Calculated properties

With r²SCAN+rVV10, we obtain for a perovskite cell of 8 SrTiO₃ units with 4 of its strontium atoms replaced by barium (one quasi-random cell, (001) film at -3% biaxial strain, space group P42mc) (remark: not checked against measurements; for one orientation of the dopants) a mean bond length of Sr of 2.706 Å, a shortest bond of Sr of 2.599 Å, an effective coordination number of Sr of 10.6, a largest displacement of Sr from its ideal site of 0.26 Å, a mean bond length of Ba of 2.801 Å and a shortest bond of Ba of 2.721 Å.

Calculations on a perovskite cell of 4 SrTiO₃ units with 1 of its titanium atoms replaced by zirconium ((111) film at +2% biaxial strain, space group P1) with r²SCAN+rVV10 (remark: not checked against measurements; for one orientation of the dopants) yield a mean bond length of Sr of 2.758 Å, a shortest bond of Sr of 2.560 Å, an effective coordination number of Sr of 10.5, a largest displacement of Sr from its ideal site of 0.14 Å, a mean bond length of Zr of 2.085 Å and a shortest bond of Zr of 2.068 Å.

Calculations on perovskite SrTiO3 with 1 Ba for Sr in 8 formula units (stress-free, space group R3m) with r²SCAN+rVV10 (remark: not checked against measurements) yield a mean bond length of Sr of 2.758 Å, a shortest bond of Sr of 2.689 Å, an effective coordination number of Sr of 11.9, a largest displacement of Sr from its ideal site of 0.06 Å, a mean bond length of Ba of 2.801 Å and a shortest bond of Ba of 2.773 Å.

Calculations on a perovskite superlattice with SrTiO₃ and LaAlO₃ layered parallel to the (001) plane (3 and 1 cation planes in turn, stress-free, space group P4bm) with r²SCAN+rVV10 (remark: not checked against measurements) yield a mean bond length of Sr of 2.723 Å, a shortest bond of Sr of 2.584 Å, an effective coordination number of Sr of 11.4, a largest displacement of Sr from its ideal site of 0.12 Å, a mean bond length of La of 2.646 Å and a shortest bond of La of 2.536 Å.

With r²SCAN+rVV10, we obtain for a perovskite cell of 4 SrTiO₃ units with 1 of its titanium atoms replaced by hafnium ((111) film at 0% biaxial strain, space group P1) (remark: not checked against measurements; for one orientation of the dopants) a mean bond length of Sr of 2.737 Å, a shortest bond of Sr of 2.548 Å, an effective coordination number of Sr of 10.7, a largest displacement of Sr from its ideal site of 0.11 Å, a mean bond length of Hf of 2.055 Å and a shortest bond of Hf of 2.044 Å.

Calculations on the Sr₃Hf₂O₇ member of the Ruddlesden-Popper homologous series ((001) film at +2% biaxial strain, space group Cmc21) with r²SCAN+rVV10 (remark: not checked against measurements) yield a mean bond length of Sr of 2.657 Å, a shortest bond of Sr of 2.409 Å, an effective coordination number of Sr of 7.1, a largest displacement of Sr from its ideal site of 0.18 Å, a mean bond length of Hf of 2.090 Å and a shortest bond of Hf of 2.056 Å.

With r²SCAN+rVV10, we obtain for perovskite SrTiO3 with 1 W for Ti and 1 Sr vacancy in 4 formula units (lowest arrangement found, stress-free, space group P1) (remark: not checked against measurements) a mean bond length of Sr of 2.700 Å, a shortest bond of Sr of 2.553 Å, an effective coordination number of Sr of 11.1, a largest displacement of Sr from its ideal site of 0.24 Å, a mean bond length of Ti of 1.938 Å and a shortest bond of Ti of 1.812 Å.

With r²SCAN+rVV10, we obtain for the 8-formula-unit perovskite SrTiO₃ cell containing 1 Y in place of Ti and 1 H on interstitial sites (lowest arrangement found, stress-free, space group P1) (remark: not checked against measurements) a mean bond length of Sr of 2.711 Å, a shortest bond of Sr of 2.461 Å, an effective coordination number of Sr of 10.0, a largest displacement of Sr from its ideal site of 0.32 Å, a mean bond length of Ti of 1.932 Å and a shortest bond of Ti of 1.818 Å.

With r²SCAN+rVV10, we obtain for a perovskite cell of 8 SrTiO₃ units with 4 of its strontium atoms replaced by calcium (one quasi-random cell, (001) film at -2% biaxial strain, space group P42mc) (remark: not checked against measurements; for one orientation of the dopants) a mean bond length of Sr of 2.656 Å, a shortest bond of Sr of 2.466 Å, an effective coordination number of Sr of 10.0, a largest displacement of Sr from its ideal site of 0.20 Å, a mean bond length of Ca of 2.524 Å and a shortest bond of Ca of 2.347 Å.

With r²SCAN+rVV10, we obtain for defect-pyrochlore-type SrSnO₃ (stress-free, space group Fd-3m) (remark: not checked against measurements; the defect-pyrochlore cell's phonons weren't tested) a mean bond length of Sr of 2.567 Å, an effective coordination number of Sr of 6, a mean bond length of Sn of 2.072 Å and an effective coordination number of Sn of 6.

With r²SCAN+rVV10, we obtain for defect-pyrochlore-type SrGeO₃ (stress-free, space group Fd-3m) (remark: not checked against measurements; the defect-pyrochlore cell's phonons weren't tested) a mean bond length of Sr of 2.495 Å, an effective coordination number of Sr of 6, a mean bond length of Ge of 1.918 Å and an effective coordination number of Ge of 6.

Calculations on perovskite SrTiO3 with 1 La for Sr and 1 Al for Ti in 4 formula units (lowest arrangement found, (001) film at +2% biaxial strain, space group P1) with r²SCAN+rVV10 (remark: not checked against measurements; for one orientation of the dopants) yield a mean bond length of Sr of 2.741 Å, a shortest bond of Sr of 2.590 Å, an effective coordination number of Sr of 11.3, a largest displacement of Sr from its ideal site of 0.07 Å, a mean bond length of La of 2.679 Å and a shortest bond of La of 2.533 Å.